DFT results

Compound; Case; Theory; Remark; Result
the gas-phase reaction AgEt → AgH + C2H4; -; transition-state theory on PBE0-D3(BJ); not checked against measurements; "common logarithm of the unimolecular rate coefficient in the high-pressure limit (s⁻¹), 200 °C -12.2; common logarithm of the unimolecular rate coefficient in the high-pressure limit (s⁻¹), 300 °C -7.8; common logarithm of the unimolecular rate coefficient in the high-pressure limit (s⁻¹), 400 °C -4.7"
gas-phase dissociative electron attachment e⁻ + SiCl3(NHMe) → SiCl2(NHMe) + Cl⁻; -; CCSD(T)//ωB97X-D3(BJ); not checked against measurements; reaction threshold energy from thermochemistry at 0 K 1.25 eV
superlattice built from repeated rutile TiO2/HfO2 (110) bilayers; 2 + 1 cation planes per period, relaxed to zero stress, P-1, axes of the ideal rutile cell chosen so that a ≤ b; PBEsol on r2SCAN+rVV10 geometries; "not checked against measurements; the rutile cell can't hold a distortion that may lower it"; "average a-axis dynamical effective charge of titanium 5.31 e; mean titanium dynamical effective charge along the b axis 5.19 e; average Born effective charge of Ti along the c axis 7.03 e; average a-axis dynamical effective charge of hafnium 5.96 e; mean hafnium dynamical effective charge along the b axis 6.07 e; average Born effective charge of Hf along the c axis 6.17 e"
gaseous BCl2(NMe2); name: dichloro(dimethylamino)borane; binary-encounter-Bethe (BEB) theory on Hartree-Fock orbitals with an ωB97M-V threshold; not checked against measurements; "σ_ion (total, electron impact, 10 eV) 0.0533 Å²; σ_ion (total, electron impact, 12 eV) 0.334 Å²; σ_ion (total, electron impact, 15 eV) 1.52 Å²; σ_ion (total, electron impact, 20 eV) 4.79 Å²; σ_ion (total, electron impact, 30 eV) 9.73 Å²; σ_ion (total, electron impact, 50 eV) 14.0 Å²"
clean Cu(111) surface; "reaction Ru(EtCp)2 → C14H17Ru* + H* (by C-H scission; Ru(EtCp)2 = bis(ethylcyclopentadienyl)ruthenium) at a full inhibitor layer of 2,2,6,6-tetramethyl-3,5-heptanedione (enol) (bound by Hthd → C11H19O2* + ½ H2; 1.3 per nm²), less one molecule per cell,, simulation cell cross-section 1.48 nm²"; optB88-vdW//r2SCAN+rVV10; "not checked against measurements; no path to this product was searched; the inhibitors move aside, over an unknown barrier"; reaction energy to the adsorbed products, relative to the separated reactants -0.81 eV
gas-phase reaction SCl2 → SCl + Cl; -; CCSD(T)//PBE0-D3(BJ); not checked against measurements; BDE at 298 K 244.3 kJ/mol
a-InGaZnO4 at a low density of 5.24 g/cm³; "O atom (bonded to 3 In; 2.79 Å from the defect) at an O vacancy holding one H (charge +1; as H on metal; the missing O was bonded to 2 In and 1 Ga; nearest metals In at 2.0 Å, Ga at 2.0 Å, In at 2.1 Å, Ga at 3.0 Å and In at 3.5 Å)"; HSE06 on r2SCAN geometries; "such values missed their lab check; a learned potential made the glass"; ¹⁷O quadrupole coupling constant (C_Q) 4.93 MHz
T-phase (P42/nmc) Hf0.5Zr0.5O2 (110) film with 6 layers of metal ions and vacuum on both sides; indexed on a 3.6 × 3.6 × 5.2 Å cell, Hf and Zr in alternate planes, with 1 × (3 O replaced by 2 N) on each face per 26 Å² cell; one-shot HSE06 on r2SCAN+rVV10 orbitals and geometries; not checked against measurements; parent bulk phase energy with the monoclinic (P21/c) bulk set to zero 125.9 meV per cation
the reactant complex of the gas-phase protolysis PtCl2(CO)2 + HCOOH → Pt(HCOO)Cl(CO)2 + HCl; singlet; ωB97X-D3(BJ); -; "d(Pt–Cl) for the bond broken by the reaction 2.30 angstrom; Mayer bond order of the Pt–Cl bond broken in the reaction 0.73; d(H–O) for the bond broken by the reaction 0.99 angstrom; Mayer bond order of the H–O bond broken in the reaction 0.90; d(Pt–O) for the bond formed by the reaction 3.23 angstrom; Pt-O Mayer bond order (bond formed by the reaction) 0.04"
gaseous NsBu2; name: di-sec-butylaminyl radical; ωB97M-V//ωB97X-D3(BJ); -; EA_ad 0.82 eV
the reaction NbCp(CO)3* → Nb(CO)3* + (Cp)* on Si-terminated NbSi2(10-12); -; r2SCAN+rVV10//rev-vdW-DF2; "the same calculation in rev-vdW-DF2 missed its lab check; the surface itself rearranges; the saddle has no imaginary mode on a rigid slab; the barrier may be too low, as DFT didn't follow the whole path; the barrier may be far too high, as the path may not begin at the reactant's lowest pose; DFT didn't follow the whole path"; reaction barrier measured from the adsorbed reactant 1.73 eV
aqueous half-reaction [Sn(OH)2(H2O)4]²⁺ + 2 e⁻ ⇌ [Sn(OH)2(H2O)] + 3 H2O; -; PBE0-D3(BJ)/SMD//B3LYP-D4 with no outer waters and a literature proton hydration energy; "the same calculation in ωB97M-V/SMD missed its lab check; the method's mean absolute error on like measurements is 0.38 V"; standard redox potential (vs. SHE) 0.48 V
wurtzite ZnO; As at the Zn position, charge +1, atom: Zn with 4 O at 1.94 to 2.12 Å, 3.2 Å from the defect; PBEsol ΔSCF on r2SCAN geometries; such values missed their lab check, which had only other elements; change in zinc 2p binding energy from its perfect-crystal value 0.78 eV
an isolated pair of neutral Y and Mo atoms; lowest electronic state found, relative to the separate atoms; scalar-relativistic r2SCAN; not checked against measurements; "pair interaction energy at an interatomic distance of 0.7 Å 805.1 eV; pair interaction energy at an interatomic distance of 0.8 Å 499.3 eV; pair interaction energy at an interatomic distance of 0.9 Å 309.7 eV; pair interaction energy at an interatomic distance of 1 Å 192.3 eV; pair interaction energy at an interatomic distance of 1.1 Å 119.7 eV; pair interaction energy at an interatomic distance of 1.2 Å 74.83 eV"
TiN(111), with a full layer of O in the places of the next N, and H on one O in three, carrying the product of O-H* + RuO4 → O* and (RuO4·H)*; reaction RuO3(OH)* + H2 → RuHO2(OH)2*, 0.93 nm² slab cell, gas phase at 10 Pa; transition-state theory on r2SCAN+rVV10; "not checked against measurements; the reference surface relaxed to a lower form"; log10 of the reverse rate constant in s⁻¹ at 250 °C 1.6
gas-phase formation of Ti(NH2NH)Cl3 and HCl from TiCl4 and N2H4 by protonolysis; -; ωB97M-V//ωB97X-D3(BJ); this method missed its lab check on activation energies; H(TS) − H(separated reactants) at 298 K on the singlet (S = 0) surface 10.2 kJ/mol
θ-TaN(0001), with a full layer of NH in the places of the next N; butanethiol adsorbed, simulation cell cross-section 0.89 nm²; transition-state theory on optB88-vdW//r2SCAN+rVV10; "not checked against measurements; a structure isn't fully relaxed; its electronic state is in doubt"; "Arrhenius activation energy for molecular desorption (250 °C) 0.58 eV; log10 of the rate coefficient for molecular desorption in s⁻¹ at 150 °C 10.3; log10 of the rate coefficient for molecular desorption in s⁻¹ at 250 °C 11.6; log10 of the rate coefficient for molecular desorption in s⁻¹ at 350 °C 12.5; log10 of the rate coefficient for molecular desorption in s⁻¹ at 450 °C 13.1"
the aqueous cleavage of the Si-O bond of SiF3-OSiH3 (a cluster model of SiO2) by F⁻; 3 further explicit waters, etchant at 1 mol/L, associative path; B3LYP-D4/C-PCM; "this method missed its lab check; rough, as its top isn't a saddle"; rise in G at 25 °C evaluated between the same two points as the ωB97M-V barrier 43.2 kJ/mol
fluorine-passivated α-Al2O3(0001) with 15.3 fluorine atoms per nm²; ligand transfer F* + CCl4 → Cl* + CFCl3, which hands Cl to a top Al atom (originally bonded to 3 O and 3 F), 1.37 nm^2 surface supercell; HSE06-D3(BJ)//r2SCAN+rVV10; "not checked against measurements; a surface atom is also pulled from its site; the product has a lower form"; "reaction energy from the separated reactants to the separated products 2.52 eV; desorption energy (E_des) of the gas-phase product 0.38 eV"
gaseous ZnClBr; name: bromochlorozinc; r2SCAN-D4//ωB97X-D3(BJ); not checked against measurements; "adiabatic ionisation energy 10.69 eV; EA_v 0.39 eV; EA_ad 1.26 eV; vertical detachment energy of the anion 2.49 eV"
amorphous phase of In-Ga-Zn-O with 2:1:3 cation stoichiometry; O atom (neighbours Ga at 1.77 Å (which has 4 O), Zn at 1.88 Å (4 O), Zn at 1.97 Å (4 O)), sample 2, generated by quenching, no defect introduced; r2SCAN meta-GGA; "not checked against measurements; a learned potential made the glass"; O 1s binding energy shift in the initial-state approximation, relative to the O mean in the pristine film -0.43 eV
bare Mo(110); "surface Mo atom (bonded to 10 Mo, and to O of the adsorbate; 0.1 Å above the adsorbate-free surface's top heavy atom; one of 3 alike) beside reacted CO2 (split into O (on Mo) and CO (on Mo)), coverage 0.89 per nm²"; r2SCAN+rVV10; other products may be lower; "minimum Mo–Mo bond length 2.67 angstrom; maximum bond distance r_max(Mo–Mo) 3.16 angstrom; Mo(surface)-O(adsorbate) bond distance 2.03 angstrom"
monoclinic Ga2O3; N at an interstitial site, spin state with total moment 0 μB for defect charge +3 and 1 μB for defect charge +2, metastable form of the defect at charge +3; r2SCAN meta-GGA; "the same atoms are lower as another defect; such values missed their lab check"; "relaxation energy in charge state +3, from the equilibrium geometry of charge state +2 1.21 eV; Huang–Rhys factor S for relaxation in charge state +3 from the geometry of charge state +2 34; effective phonon energy ħΩ in charge state +3, along the +3/+2 configuration coordinate 30 meV; relaxation energy in charge state +2, from the equilibrium geometry of charge state +3 1.52 eV; Huang–Rhys factor S for relaxation in charge state +2 from the geometry of charge state +3 37; effective phonon energy ħΩ in charge state +2, along the +3/+2 configuration coordinate 36 meV"
a free-standing (101) film of 5 cation layers cut from tetragonal (P42/nmc) ZrO2; indexed on a 3.6 × 3.6 × 5.2 Å cell, at -3% biaxial strain, bare; r2SCAN+rVV10; not checked against measurements; "in-plane normal stress of the equally strained bulk along the 6.97 Å lattice vector (positive in tension) -1.73 GPa; in-plane stress σ orthogonal to the 6.97 Å cell vector (bulk reference at the same strain, + tensile, − compressive) 3.52 GPa; magnitude of the in-plane shear stress along the 6.97 Å cell edge in the bulk crystal at the same strain 0.01 GPa; surface stress along the 6.97 Å cell edge (tensile positive) 0.21 N/m; surface stress in the in-plane direction orthogonal to the 6.97 Å edge of the surface cell (positive values tensile) -2.35 N/m; absolute in-plane shear surface stress parallel to the 6.97 Å cell edge 0.01 N/m"